First-principles data

According to r2SCAN+rVV10, FMoNa3O4 (space group Pnma, orthorhombic) has a magnetic moment per atom of 0.00 μB per atom.